Calculated properties

## a bilayer of α-In2Se3-type In2S3 (fourfold side up) on α-In2Se3-type In2S3 (fourfold side down) midway between AbBcA BaCcB and AbBcA CbAaC stacking, at -4% biaxial strain, sites lettered from the bottom, anions in capitals
rev-vdW-DF2 results
remark: not checked against measurements; a layer's own planes slip at some shifts, so it may keep its form only by symmetry
total energy relative to the AbBcA BaCcB stacking: 16.77 meV per unit cell
van der Waals gap (distance between facing atomic planes): 3.086 Å